First-principles data

When the ligand transfer F* + GaCl3 → Cl* + GaFCl2, which hands Cl to a top Al atom (originally bonded to 3 O and 3 F) on fluorinated α-Al2O3(0001), with 15.3 F per nm² (1.37 nm² cell) is calculated with HSE06-D3(BJ)//r²SCAN+rVV10 (remark: not checked against measurements), the adsorption energy before reaction (negative if bound) is -0.51 eV and the reaction energy (from the separated reactants to the separated products, in the surface's lowest form found) is 1.38 eV.
We ran rev-vdW-DF2//r²SCAN+rVV10 on the reaction O-Co(EtCp)* + H2O → O-Co(OH)* + EtCpH (co-reactant's ligand exchange; following O-H* + Co(EtCp)2 → O-Co(EtCp)* + EtCpH; the grafted Co is bonded to one O and one OH of the surface) on OH-terminated α-cristobalite SiO2(101), 4.9 single SiOH/nm² (1.63 nm² cell) (remark: not checked against measurements; its electronic state is in doubt) and found that its adsorption energy before reaction (negative if bound) is -1.24 eV.
When the reaction Si(SiH3)4(g) → Si(SiH3)3* + SiH3* (dissociative adsorption; Si(SiH3)3 goes to the Ge adatom and SiH3 to the Ge rest atom) at an adatom and the nearest rest atom (bare Ge and bare Ge) on clean Ge(111)-2×2 with adatoms (1.66 nm² cell) is calculated with r²SCAN+rVV10 (remark: not checked against measurements), the adsorption energy before reaction (negative if bound) is -0.57 eV and the reaction energy (from the separated reactants to the product) is -1.60 eV.
We ran HSE06-D3(BJ)//r²SCAN+rVV10 on the etch step *InCl + Cl2(g) → *InCl-Cl + Cl (on 1 P), where Cl is shared with In (Cl2 splitting its Cl-Cl bond; once the site has reacted with 1 Cl2) on bare (110) facet of InP (1.47 nm² cell) (remark: not checked against measurements) and found that its adsorption energy before reaction (negative if bound) is -0.63 eV and its reaction energy (from the separated reactants to the product) is -2.31 eV.
When the reaction AsH3(g) + Cl* → AsH2* + HCl(g) (exchange with a surface group; the molecule's H atom bonds to the surface group's Cl atom, and the rest of the molecule stays on the surface) at a surface Ga atom on otherwise clean GaAs(111)A 2×2 surface (a neighbouring As bears H, 1.66 nm² cell) is calculated with HSE06-D3(BJ)//r²SCAN+rVV10 (remark: not checked against measurements), the adsorption energy before reaction (negative if bound) is -0.71 eV, the reaction energy (from the separated reactants to the separated products) is 0.88 eV, the reaction energy (from the separated reactants to the adsorbed products, before desorption) is 0.39 eV and the desorption energy of the gaseous product is 0.49 eV.
When the reaction Ta(NMe2)5 → Ta(NMe2)4* + NMe2* (dissociative adsorption) on bare Cu(111) (0.88 nm² cell) is calculated with RPBE//r²SCAN+rVV10 (remark: not checked against measurements), the adsorption energy before reaction (negative if bound) is 0.78 eV and the reaction energy (from the separated reactants to the product) is 2.28 eV.
We ran rev-vdW-DF2//r²SCAN+rVV10 on the reaction AsH3(g) → AsH2* + H* (dissociative adsorption; AsH2 goes to the Ga atom and H to the P atom) at two bonded surface atoms (bare Ga and bare P) on clean GaAs(110) (1.35 nm² cell) (remark: not checked against measurements) and found that its adsorption energy before reaction (negative if bound) is -0.51 eV, its reaction energy (from the separated reactants to the product) is 0.23 eV and its reaction energy (from the separated reactants to the product, at the best site found) is -0.97 eV.
We ran rev-vdW-DF2//r²SCAN+rVV10 on the reaction PH3(g) + Cl* → PH2* + HCl(g) (exchange with a surface group; the molecule's H atom bonds to the surface group's Cl atom, and the rest of the molecule stays on the surface) at a surface Al atom on otherwise clean AlSb(110) surface (a neighbouring Sb bears H, 1.61 nm² cell) (remark: not checked against measurements) and found that its adsorption energy before reaction (negative if bound) is -1.01 eV and its reaction energy (from the separated reactants to the separated products) is 1.06 eV.